First-principles data

Crystal & Space group & Method & Result \\
\hline
Mg4RuRh6P6 & Im-3m & PBEsol & D$_{calc}$ 7.04 g/cm3; energy above the lowest-energy combination of other phases -19 meV/atom; N(E$_F$) 0.22 per eV per atom \\
CaMgAl$_2$Si$_2$N$_6$ & No. 7 & r2SCAN & D$_{calc}$ 3.21 g/cm3; energy above the lowest-energy combination of other phases 24 meV/atom; cohesive energy (E$_{coh}$) 5.55 eV per atom \\
CaPd$_3$Be$_2$ & No. 191 & r2SCAN & D$_{calc}$ 6.96 g/cm3; cohesive energy (E$_{coh}$) 4.31 eV per atom; N(E$_F$) 0.266 per eV per atom \\
MgMo$_2$Si$_2$ & No. 127 & r2SCAN & D$_{calc}$ 6.24 g/cm3; energy above the lowest-energy combination of other phases 0 meV/atom; cohesive energy (E$_{coh}$) 4.80 eV per atom; N(E$_F$) 0.14 per eV per atom \\
L12 VPt$_3$ & - & r2SCAN & D$_{calc}$ 17.83 g/cm3; energy above the lowest-energy combination of other phases -22 meV/atom; cohesive energy (E$_{coh}$) 5.95 eV per atom; N(E$_F$) 0.95 per eV per atom \\
K2CuVSe4 & Fddd & r²SCAN+rVV10 & D$_{calc}$ 3.93 g/cm3; energy above the lowest-energy combination of other phases 16 meV/atom; cohesive energy (E$_{coh}$) 3.74 eV per atom \\
LaBi$_{14}$TcO$_8$Se$_{16}$ & No. 99 & r²SCAN+rVV10 & D$_{calc}$ 7.90 g/cm3; energy above the lowest-energy combination of other phases 89 meV/atom; cohesive energy (E$_{coh}$) 3.64 eV per atom \\
CsBaHf$_6$N$_9$ & No. 1 & r2SCAN & D$_{calc}$ 9.37 g/cm3; cohesive energy (E$_{coh}$) 6.60 eV per atom \\
Mg4InGa7Te16 & P-4 & r2SCAN & D$_{calc}$ 4.92 g/cm3; energy above the lowest-energy combination of other phases 1 meV/atom; cohesive energy (E$_{coh}$) 2.94 eV per atom \\
GeAs2O7 & P21/c & r²SCAN+rVV10 & D$_{calc}$ 4.24 g/cm3; energy above the lowest-energy combination of other phases 13 meV/atom; cohesive energy (E$_{coh}$) 4.46 eV per atom \\
MoSi6PSe8S8 & P1 & r²SCAN+rVV10 & D$_{calc}$ 3.21 g/cm3; energy above the lowest-energy combination of other phases 122 meV/atom; cohesive energy (E$_{coh}$) 4.00 eV per atom \\
Ti$_3$PtC$_2$ & No. 194 & r2SCAN & D$_{calc}$ 8.27 g/cm3; energy above the lowest-energy combination of other phases 36 meV/atom; cohesive energy (E$_{coh}$) 6.78 eV per atom; N(E$_F$) 0.58 per eV per atom \\
Ta$_{14}$HgTe$_2$Se$_2$ & No. 115 & r²SCAN+rVV10 & D$_{calc}$ 13.01 g/cm3; energy above the lowest-energy combination of other phases 25 meV/atom; cohesive energy (E$_{coh}$) 6.96 eV per atom; N(E$_F$) 0.63 per eV per atom \\
Hf$_2$TiO$_6$ & No. 9 & r2SCAN & D$_{calc}$ 8.47 g/cm3; cohesive energy (E$_{coh}$) 7.43 eV per atom \\
ScTi$_5$N$_4$ & No. 70 & PBEsol & D$_{calc}$ 4.88 g/cm3; energy above the lowest-energy combination of other phases 11 meV/atom; N(E$_F$) 0.42 per eV per atom \\
FeInV$_2$O$_8$ & No. 12 & r²SCAN+U & D$_{calc}$ 4.35 g/cm3; energy above the lowest-energy combination of other phases 2 meV/atom \\